Simulation summary

We ran r2SCAN meta-GGA on Cd2Be2SeTe3 [P3m1] and found that its electron band mass is 0.18 mₑ.